Simulation summary

* BaMo6O12 (R-3), (0001) slab: r²SCAN (remark: may be polar) surface energy 2.10 J/m²
* BiInSe3 (R3m): G0W0 from r²SCAN (with r²SCAN's spin-orbit coupling added) calculated least direct gap by G0W0 with spin-orbit coupling 0.81 eV, calculated excess of the least direct gap over the band gap by G0W0 with spin-orbit coupling 0.06 eV
* BiTh3N3 (C2/m): HSE calculated least direct gap 1.20 eV
* BaSrZrTiN4 (P4mm): HSE calculated least direct gap 1.86 eV, calculated band gap with spin-orbit coupling 1.80 eV
* In8Bi (I4/mmm), (301) surface: r²SCAN+rVV10 surface energy 0.48 J/m²
* ferric arsenate (P3121), neutral vacancy on the O sublattice: r²SCAN+U change of the net moment by a vacancy 0.00 μB
* BaTi2O5 (C2): r²SCAN bulk modulus 132 GPa
* Ga2GeO5 (Pbam): HSE calculated band gap 2.93 eV
* TaTeCl3 (P2/c), substitutional Sb impurity at the Te site: the study of a defect (r²SCAN+rVV10, against HSE06's band edges) defect's formation energy in mid-gap, under the growth that favours it 1.09 eV
* SrPd2Pt3 (P6/mmm): r²SCAN net magnetic moment 0.00 μB per atom
* SrCaZrTiN4 (P4mm): HSEsol calculated least direct gap 1.96 eV, calculated band gap with spin-orbit coupling 1.93 eV, density 4.54 g/cm³, energy above competing phases 129 meV/atom
* In4AsP3 (I-42m), (102) surface: r²SCAN surface energy 0.68 J/m²
* NiRu4Al5 (P4/m): r²SCAN mean energy of a set of vacancies 1.99 eV
* low-temperature trivanadium pentoxide, (001) slab: r²SCAN+U adsorption energy of H on an anion -0.66 eV
* Ba3CaAs2F2 (P21), (10-1) slab: r²SCAN+rVV10 (remark: about 0.3 eV more on a face of like energy) semilocal ionisation energy 2.87 eV, semilocal electron affinity 1.10 eV
* orthorhombic CaVO3 (Pnma), (100) slab: r²SCAN surface energy 1.06 J/m²